{"formula": "Pb3ZrTi2O9", "sg": "Cmmm", "case": "at 2.5 GPa", "xc": "GGA-PBEsol", "hole mass (harmonic mean over directions) [m_e]": 0.448}
{"formula": "Sn2GeSiO8", "sg": "I-4, No. 82", "case": "under biaxial strain of +0.75% in the (100) plane", "xc": "PBEsol+D3", "remark": "doubtful", "hole mass (harmonic mean over directions) [m_e]": 8.551}
{"formula": "GeSi9", "sg": "I-4", "case": "on the lattice of SnSi9", "xc": "GGA-PBE", "hole mass (harmonic mean over directions) [m_e]": 0.196}
{"formula": "Al3As2Sb", "sg": "P3m1", "case": "+1% biaxial strain in the (10-10) plane", "xc": "GGA-PBEsol", "hole mass (harmonic mean over directions) [m_e]": 0.220, "energy relative to the unstrained cell [meV/atom]": 1.952, "mean in-plane stress, positive in tension [GPa]": 1.248}
{"formula": "RbGeBrI2", "sg": "Cm", "case": "+1.2% uniaxial strain along [001]", "xc": "GGA-PBEsol", "hole mass (harmonic mean over directions) [m_e]": 0.131, "energy relative to the unstrained cell [meV/atom]": 0.277, "uniaxial stress, positive in tension [GPa]": 0.237}
{"formula": "Ge2TeSe", "case": "sheet, +2% uniaxial strain along a shortest lattice vector", "xc": "RPBE", "hole mass (harmonic mean over directions) [m_e]": 0.235}
{"formula": "ZrHfGe2O8", "sg": "P-4m2, No. 115", "xc": "GGA-PBEsol", "remark": "doubtful", "hole mass (harmonic mean over directions) [m_e]": 4.471}
{"formula": "SnO2", "sg": "P3221", "xc": "GGA-PBEsol", "remark": "doubtful", "hole mass (harmonic mean over directions) [m_e]": 3.905}
{"formula": "LiAsO2", "sg": "R-3m, No. 166", "xc": "PBE+D3(BJ)", "hole mass (harmonic mean over directions) [m_e]": 0.981, "shear modulus (Hill average) [GPa]": 56.78, "Young's modulus (Hill average) [GPa]": 143.7, "elastic constant C11 [GPa]": 217.2, "elastic constant C12 [GPa]": 75.58}
{"formula": "Sn3N4", "sg": "I-43d, No. 220", "xc": "rev-vdW-DF2", "remark": "doubtful", "hole mass (harmonic mean over directions) [m_e]": 2.994}
{"formula": "LiBGeO4", "sg": "I-4, No. 82", "case": "under biaxial strain of -2.4% in the (001) plane", "xc": "r²SCAN+D3(BJ)", "remark": "doubtful", "hole mass (harmonic mean over directions) [m_e]": 3.523}
{"formula": "alpha-Ga4GeO8", "sg": "C2/m, No. 12", "case": "under biaxial strain of -2% in the (010) plane", "xc": "GGA-PBEsol", "hole mass (harmonic mean over directions) [m_e]": 3.266, "energy relative to the unstrained cell [meV/atom]": 8.467, "mean in-plane stress, positive in tension [GPa]": -6.001}
{"formula": "AlRbSiO4", "sg": "P63, No. 173", "xc": "LDA", "remark": "doubtful", "hole mass (harmonic mean over directions) [m_e]": 1.827}
{"formula": "AlB5As6", "sg": "Amm2, No. 38", "xc": "PBE+D3(BJ)", "hole mass (harmonic mean over directions) [m_e]": 0.467}
{"formula": "GdScO3", "sg": "Pnma", "xc": "GGA-PBEsol", "remark": "doubtful", "hole mass (harmonic mean over directions) [m_e]": 1.038}
{"formula": "ScInO3", "sg": "R3c", "xc": "GGA-PBE", "hole mass (harmonic mean over directions) [m_e]": 1.806}
{"formula": "calcite-type MnCO3", "xc": "LDA+U", "hole mass (harmonic mean over directions) [m_e]": 2.090, "largest spin moment on one atom [μB]": 4.609, "lab value": "ordered moment = 5 μB (calcite, for Mn)"}
{"formula": "MgZnSeTe", "sg": "R3m", "xc": "GLLB-SC", "hole mass (harmonic mean over directions) [m_e]": 0.287}
{"formula": "NbYO4", "sg": "P-4m2, No. 115", "case": "external pressure of 12 GPa", "xc": "revPBE", "hole mass (harmonic mean over directions) [m_e]": 1.356}
{"formula": "Ga4Hg11P4Cl16", "sg": "C2/m, No. 12", "case": "uniaxial [001] strain of -1%", "xc": "LDA", "remark": "doubtful", "hole mass (harmonic mean over directions) [m_e]": 7.212}
{"formula": "AlInO3", "sg": "P63/mmc, No. 194", "xc": "r²SCAN", "hole mass (harmonic mean over directions) [m_e]": 1.469}
{"formula": "Hg4GaVO8", "sg": "F222", "case": "+5.4% shear strain between [001] and [010]", "xc": "vdW-DF-C09", "remark": "doubtful: the differences between the cells may be largely numerical noise or rounding", "hole mass (harmonic mean over directions) [m_e]": 2.629}
{"formula": "ZrHfO4", "sg": "I41/a, No. 88", "case": "under biaxial strain of +3% in the (001) plane", "xc": "TPSS", "remark": "doubtful", "hole mass (harmonic mean over directions) [m_e]": 1.355}
{"formula": "rhombohedral perovskite AlLaO3", "case": "uniaxial [11-20] strain of +0.75%", "xc": "GGA-PBE", "remark": "doubtful", "hole mass (harmonic mean over directions) [m_e]": 1.579}
{"formula": "InScS2Se", "sg": "P2/m, No. 10", "xc": "r²SCAN+rVV10", "remark": "doubtful: the gap is so narrow that the bands may be inverted", "hole mass (harmonic mean over directions) [m_e]": 0.426}
{"formula": "Ag3PS4", "sg": "I-42m, No. 121", "xc": "r²SCAN", "remark": "doubtful", "hole mass (harmonic mean over directions) [m_e]": 0.752}
{"formula": "ZnCdS2", "sg": "P3m1, No. 156", "case": "uniaxially strained by +3% along [11-20], zero transverse strain", "xc": "GGA-PBE", "hole mass (harmonic mean over directions) [m_e]": 0.384, "energy relative to the unstrained cell [meV/atom]": 4.753, "uniaxial stress, positive in tension [GPa]": 2.460}
{"formula": "Ga2BN3", "sg": "R3, No. 146", "xc": "r²SCAN+D3(BJ)", "hole mass (harmonic mean over directions) [m_e]": 0.604}
{"formula": "cubic HfSrO3", "case": "external pressure of 6 GPa", "xc": "GGA-PBE", "remark": "doubtful", "hole mass (harmonic mean over directions) [m_e]": 1.226}
{"formula": "AlInSb2", "sg": "P-4m2, No. 115", "case": "uniaxial [100] strain of +0.5%", "xc": "GGA-PBE", "hole mass (harmonic mean over directions) [m_e]": 0.058, "energy relative to the unstrained cell [meV/atom]": 0.110, "uniaxial stress, positive in tension [GPa]": 0.318}
{"formula": "Na3SbSeS3", "sg": "R3m, No. 160", "case": "under biaxial strain of -2.25% in the (0001) plane", "xc": "LDA", "hole mass (harmonic mean over directions) [m_e]": 0.866}
{"formula": "SnSi2O6", "sg": "C222", "xc": "PW91", "remark": "doubtful", "hole mass (harmonic mean over directions) [m_e]": 1.957}